Simulation summary

| formula | symmetry | functional | spin splitting ΔEVB [meV] | k-linear spin-splitting coefficient of the valence band [eV Å] | conduction-band spin splitting Δc [meV] | conduction band spin splitting parameter αc [eV Å] |
|---|---|---|---|---|---|---|
| rhombohedral YBiO3 (yttrium bismuth oxide) | R-3, No. 148 | r2SCAN with spin–orbit coupling | 0.00 | 0.00 | 0.00 | 0.00 |